Calculated properties

| Crystal | Case | Method | Remark | Co-adsorption energy of both molecules before reaction (negative if bound) [eV] |
|---|---|---|---|---|
| α-quartz SiO2(0001) with 9.7 geminal silanols per nm² | etch step (*O)2Si(OH)2 + HF(g) + HF(g) → (*O)2SiF(OH) + HF(g) + H2O(g) (HF replacing OH, with a second HF as the proton's relay), 1.44 nm² cell | ωB97M-V//r²SCAN+rVV10 with a CCSD(T) cluster correction | not checked against measurements | -0.90 |
| β-Si₃N₄(0001) with 6.0 × 10¹⁴ NH₂/cm² and 6.0 × 10¹⁴ NH/cm² | etch step (*N)2HfF2 + HF(g) + H2O(g) → (*N)HfF3 + *NH + H2O(g) (HF breaking the Hf-N back bond, with H2O as the proton's relay; once the site has reacted with 1 HF; Hf in place of the reacting Si atom; the site also has a dative bond to *NH; the site also has a dative bond to *NH2), 1.50 nm² supercell | HSE06-D3(BJ)//r²SCAN+rVV10 | not checked against measurements; a proton is already shared or passed in the adsorbed state | -1.39 |